## ZrY3H8 (space group No. 221)
r²SCAN results
magnetization M: 0.00 μB/atom

## IrTeO6(10-11) slab (space group No. 148)
r²SCAN results
specific surface energy: 0.78 J/m2

## SnCoF7 (space group No. 2)
r2SCAN+U+rVV10 results
calculated band gap: 2.53 eV

## CuIr3Hf4 (space group No. 6)
r²SCAN results
ρ: 15.92 g/cm3
signed distance to the hull of all other phases (positive above): 23 meV per atom
atomisation energy per atom: 7.17 eV atom⁻¹
DOS(EF): 0.56 per eV per atom

## Cr2GeC (space group No. 194)
r²SCAN results
remark: the magnetic order is undecided
max. atomic moment: 2.08 Bohr magnetons
μ_0M_s: 0.15 T
Fermi-level spin polarization magnitude: 43 %
energy change from FM to the most stable non-FM ordering: -43 meV per magnetic atom

## Ca2Fe2TaN5 (space group C2/m)
r²SCAN results
max. atomic moment: 3.12 Bohr magnetons
μ_0M_s: 0.00 T
energy change from FM to the most stable non-FM ordering: -332 meV per magnetic atom

## InSi2Sb (space group No. 122)
r2SCAN+rVV10 results
calculated direct band gap: 0.72 eV

## VCu2O3 (space group No. 38)
r2SCAN+U results
heat of formation: -1.37 eV atom⁻¹